crystal, space group, functional, result
La2YScS6, P2_1/c, DFT-r2SCAN, per-atom electron population of the occupied La(5d) states 1.7; per-atom electron population of the occupied La(4f) states 0.2; centroid of the occupied La 4f PDOS (E_VBM = 0) -1.40 eV; per-atom electron population of the occupied Y(4d) states 1.8; per-atom electron population of the occupied Sc(3d) states 1.6; per-atom electron population of the occupied S(3p) states 4.8
NdPdCd2, Cmcm, DFT-r2SCAN, unscreened plasma frequency 3.44 eV; rms electron group velocity at E_F 4.95 ×10⁵ m/s; bulk resistivity × electron mean free path 22.2 ×10⁻¹⁶ Ω m²; lowest free-carrier plasma energy 2.34 eV; ħω_p (max) 4.29 eV; best-axis ρλ 14.7 ×10⁻¹⁶ Ω m²